DFT results

Sc$_{3}$ZnO [Pm$\bar{3}$m]; OFR2; density of states within about 0.4 eV of the Fermi energy: 0.461 states/eV per atom
NbNiSn [F-43m]; r2SCAN-L (remark: doubtful: it includes the strain energy of another functional's geometry); ΔE$_{f}$: -0.16 eV atom⁻¹
TaS$_{2}$ (tantalum disulphide) [R$\bar{3}$m], substitutional In on the Ta site, 14.3% In doping; optB88-vdW (remark: doubtful: the cells may differ in a second way, such as a distortion that only some of them made, so their differences needn't come from the stated change); density of states within about 0.4 eV of the Fermi energy: 0.350 states/eV per atom
Ag$_{2}$HgBr$_{4}$ (silver tetrabromomercurate(II)) [I$\bar{4}$2m], (101) surface, t$_{film}$ = 10.7 Å; r2SCAN+SOC; calculated band gap: 1.89 eV